First-principles data

TiPbBa$_2$O$_6$ in Pmm2, ε_[100] = -3.6%, uniaxial
functional: DFT-r2SCAN
computed direct band gap: 1.272 eV

AgRbO in I4/mmm, relaxed from I4/mmm
functional: WC
computed direct band gap: 1.459 eV